DFT results

According to HSE06, V_O with added F near the a-SiO2/a-InGaZnO4 interface (model 2) (6.4 Å into the a-InGaZnO4 from interface 2) (remark: one site in one model; includes a wider rearrangement of the stack; a lower structure may be missing; not checked against measurements) has a binding energy (positive if bound) relative to interstitial F 7.0 Å into the amorphous InGaZnO4 (Fermi level at the VBM of amorphous InGaZnO4) of 1.05 eV.